First-principles data

According to vdW-DF3-opt1, CuInSn (#131) (remark: doubtful: it includes the strain energy of another functional's geometry) has an energy relative to the F-43m phase of -1.85 meV per atom.
According to DFT (LDA), AgAuSn (I4mm) (remark: doubtful: it includes the strain energy of another functional's geometry) has an energy relative to the F-43m phase of -1.87 meV per atom.